Calculated properties

| formula | symmetry | functional | remark | mean carrier speed at the Fermi energy [10⁵ m/s] |
|---|---|---|---|---|
| CrB-type BaPb | Cmcm, No. 63 | r2SCAN | doubtful | 3.869 |